{"compound": "Ir(C5H5)(cyclo[CH2CH2CHCHCH2CHCHCH]) on Ir(100)", "method": "RPBE//rev-vdW-DF2", "remark": "the same calculation in rev-vdW-DF2 missed its lab check; an adsorbate's ring lies on the surface, and has nearly left its metal", "ΔEf (vs. Ir(s), CH4(g), H2(g)) [eV]": 14.97}
{"compound": "interstitial H atom close to the interface of amorphous Al2O3 with single-layer WSe2", "system": "3.3 Å into the amorphous Al2O3 from interface 2, bonded to 1 O at charge +1, bonded to 2 Al at charge -1, Fermi level at the VBM of monolayer WSe2, against H2 molecules", "method": "HISS", "remark": "one site in one model; not checked against measurements", "defect formation energy in charge state -1 [eV]": 1.64}
{"compound": "TiI adsorbed on Al-terminated γ-TiAl(110) precovered with 17.5 Al per nm²", "system": "1.37 nm² cell", "method": "RPBE//rev-vdW-DF2", "remark": "the same calculation in rev-vdW-DF2 missed its lab check on clean surfaces", "ΔEf (vs. Ti(s), HI(g), H2(g)) [eV]": -1.45, "adsorption energy relative to that on the clean surface (positive = destabilized) [eV]": 0.12}
{"compound": "oxygen vacancy near the a-La2O3/a-HfO2 interface", "system": "a-La2O3 side, 0.4 Å from interface 2, local coordination 1 Hf + 3 La, Fermi level at the valence band maximum of a-La2O3, O2 molecule reference", "method": "HISS", "remark": "one site in one model; not checked against measurements", "defect formation energy in charge state +1 [eV]": 2.38, "defect formation energy in charge state 0 [eV]": 6.74}
{"compound": "H/WSi2(112) (adatom, Si-terminated tetragonal substrate, preadsorbed Si at 14.5 nm⁻²)", "system": "periodic surface cell of 1.24 square nanometres", "method": "optB88-vdW//rev-vdW-DF2", "remark": "the same calculation in rev-vdW-DF2 missed its lab check on clean surfaces; the surface itself rearranges; the search may have missed a lower arrangement of the layer", "energy of formation from H2(g) [eV]": -0.86, "adsorption energy relative to that on the clean surface (positive = destabilized) [eV]": -0.28}
{"compound": "Cl at an interstitial site in amorphous Ga-Zn oxide (Ga:Zn = 5:1 at. ratio)", "system": "at a site hosting a chloride anion at q = -1, Cl coordinated to two Zn (2.24 Å, 2.45 Å), EF = EC, ½Cl2 reference", "method": "r²SCAN", "remark": "a learned potential made the glass; not checked against measurements; one site in one model; includes a lasting rearrangement of the glass", "formation energy in charge state -1 [eV]": -1.24}
{"compound": "O vacancy near the interface of amorphous Al2O3 on monolayer MoS2", "system": "6.3 Å from interface 2 on the amorphous Al2O3 side, site bound to 3 Al, Fermi energy at the valence band edge of the MoS2 monolayer, chemical potential from molecular O2", "method": "r2SCAN+rVV10", "remark": "one site in one model; includes a wider rearrangement of the stack; an unsure charge correction; not checked against measurements", "defect formation energy in charge state +1 [eV]": 4.11}
{"compound": "Al(EtCp)(CH3) adsorbed on Al/Ru-terminated RuAl(110)", "method": "RPBE//rev-vdW-DF2", "remark": "the same calculation in rev-vdW-DF2 missed its lab check; an adsorbate's ring lies on the surface, and has nearly left its metal; some starts fell apart, so it may be short-lived", "ΔEf (vs. Al(s), CH4(g), H2(g)) [eV]": 7.63}
{"compound": "Al(C2H5) adspecies on the Al termination of NiAl(100)", "method": "RPBE//rev-vdW-DF2", "remark": "the same calculation in rev-vdW-DF2 missed its lab check", "ΔEf (vs. Al(s), CH4(g), H2(g)) [eV]": 0.50}
{"compound": "CoF on the mixed cobalt/silicon-terminated CoSi2 (110) surface", "method": "RPBE//rev-vdW-DF2", "remark": "the same calculation in rev-vdW-DF2 missed its lab check; some starts fell apart, so it may be short-lived", "ΔEf (vs. Co(s), HF(g), H2(g)) [eV]": -0.09}
{"compound": "an O vacancy in amorphous In-W oxide (In:W = 5:1)", "system": "mean over sites, Fermi level at the conduction band minimum, against ½O2", "method": "HSE06", "remark": "a learned potential made the glass; not checked against measurements; single trapped electrons weren't searched, and may be lower in hybrids; at some sites another trap is over 1 eV lower", "formation energy in charge state 0 [eV]": 3.52}
{"compound": "SiI3 adsorbed on Ni-terminated δ-Ni2Si(100) (axes b < a < c) precovered with 13.4 Si per nm²", "system": "periodic surface cell of 1.05 square nanometres", "method": "RPBE//rev-vdW-DF2", "remark": "the same calculation in rev-vdW-DF2 missed its lab check on clean surfaces; the surface itself rearranges", "formation energy relative to HI(g), SiH4(g) and H2(g) [eV]": -2.27}